First-principles data

(110) Zr8N2O3 surface (C2/m), thickness t = 11.0 Å
functional: MACE-MPA-0 (machine-learned potential)
surface energy σ: 1.66 J m⁻²

Zr6AlAs2 (P-62m), (10-10) surface, 19.0 Å film
functional: HSE06
remark: doubtful: it includes the strain energy of another functional's geometry
surface energy σ: 1.79 J m⁻²

(010) SrCaAuAl surface (Amm2), thickness t = 4.4 Å
functional: PBEsol
surface energy σ: 0.62 J m⁻²

(001) HfTa5W6 surface (Immm), thickness t = 20.5 Å
functional: GAM
remark: doubtful: it includes the strain energy of another functional's geometry
surface energy σ: 3.56 J m⁻²

Ag2ZnF5 (Cmcm), (110) surface, 8.0 Å film
functional: HISS
remark: doubtful: it includes the strain energy of another functional's geometry
surface energy σ: 0.21 J m⁻²

(010) ZrRhAs surface (Pnma), thickness t = 5.9 Å
functional: r2SCAN+D3(BJ)+SOC
remark: doubtful: it includes the strain energy of another functional's geometry
surface energy σ: 2.39 J m⁻²

(110) YbPdBi surface (F-43m), thickness t = 11.7 Å
functional: HSE03
remark: doubtful: it includes the strain energy of another functional's geometry
surface energy σ: 0.72 J m⁻²

(101) NiAuIn4 surface (P4/mmm), thickness t = 11.0 Å
functional: HSE12
remark: doubtful: it includes the strain energy of another functional's geometry
surface energy σ: 0.88 J m⁻²

(110) TaCu2Al surface (P4/mmm), thickness t = 4.0 Å
functional: HSE06
remark: doubtful: it includes the strain energy of another functional's geometry
surface energy σ: 1.76 J m⁻²

(101) Tl2MnCl2Br4 surface (I4/mmm), thickness t = 17.1 Å
functional: HSE06
surface energy σ: 0.04 J m⁻²

(110) rock-salt lead polonide surface, thickness t = 9.3 Å
functional: LDA+SOC
remark: doubtful: it includes the strain energy of another functional's geometry
surface energy σ: 0.33 J m⁻²

(100) AuAsTe surface (C2/m), thickness t = 17.7 Å
functional: PBEsol
surface energy σ: 0.31 J m⁻²

(010) Mg4La2IrRh surface (Amm2), thickness t = 6.2 Å
functional: PBEsol
surface energy σ: 1.04 J m⁻²

Hf2Nb2CN2 (Imm2), (010) surface, 6.7 Å film
functional: PBEsol
surface energy σ: 1.92 J m⁻²

(100) AlBP2 surface (Pmn21), thickness t = 5.2 Å
functional: r2SCAN+D3(BJ)
surface energy σ: 1.08 J m⁻²

In2AlP3 (Cmc21), (110) surface, 11.9 Å film
functional: vdW-DF3-opt1
remark: doubtful: it includes the strain energy of another functional's geometry
surface energy σ: 0.76 J m⁻²

(001) HfPtPd2 surface (Cmcm), thickness t = 6.9 Å
functional: HSE12s
remark: doubtful: it includes the strain energy of another functional's geometry
surface energy σ: 1.65 J m⁻²

(11-20) CoPtNi2Si5 surface (P3m1), thickness t = 3.7 Å
functional: r2SCAN
surface energy σ: 1.42 J m⁻²

(100) AgAl3 surface (P4/nmm), thickness t = 7.2 Å
functional: HISS
remark: doubtful: it includes the strain energy of another functional's geometry
surface energy σ: 1.04 J m⁻²

TaCo2In (Fm-3m), (110) surface, 8.6 Å film
functional: mBEEF
remark: doubtful: it includes the strain energy of another functional's geometry
surface energy σ: 2.11 J m⁻²

(10-10) RhAl6Ge2 surface (P-62m), thickness t = 5.8 Å
functional: PET-OMat-S (machine-learned potential)
surface energy σ: 0.65 J m⁻²

(100) SrCrMn2F8 surface (Cmmm), thickness t = 10.5 Å
functional: SevenNet-l3i5 (machine-learned potential)
remark: not the ground state
surface energy σ: 0.37 J m⁻²

(110) ordered Cd0.5Hg0.5Te surface (I-42d), thickness t = 9.2 Å
functional: PBEsol
surface energy σ: 0.22 J m⁻²

(11-20) BaRh2Zn surface (R-3m), thickness t = 4.4 Å
functional: PET-OMat-S (machine-learned potential)
surface energy σ: 0.92 J m⁻²